tetragonal BaTiO3 in P4mm, interstitial Zn by HSE06 (remark: the perfect host is probably unstable at 0 K) -> Zn–O nearest-neighbour bond length for charge +2 1.95 Å
Pb2ZrTiO6 in R3m, Zn on Ti's site by r2SCAN (remark: this charge state isn't settled) -> Zn–O nearest-neighbour bond length for charge +2 1.95 Å, Zn dopant offset from the lattice site at q = +2 0.16 Å, Zn–O nearest-neighbour bond length for charge -2 2.04 Å, Zn dopant offset from the lattice site at q = -2 0.02 Å
wurtzite BeO in P63mc, point defect Zn_{i} by HSE06 (remark: the guest may have taken a host atom's site) -> Zn–O nearest-neighbour bond length for charge +2 1.81 Å, Zn–O nearest-neighbour bond length for charge +1 1.85 Å, Zn–O nearest-neighbour bond length for charge 0 1.89 Å
tetragonal PbTiO3 in P4mm, point defect Zn_{Pb} by HSE06 -> Zn–O nearest-neighbour bond length for charge 0 2.00 Å, Zn dopant offset from the lattice site at q = 0 0.94 Å
α-TeO2 in P41212, point defect Zn_{i} by r2SCAN -> Zn–O nearest-neighbour bond length for charge +2 1.95 Å, Zn–O nearest-neighbour bond length for charge 0 1.91 Å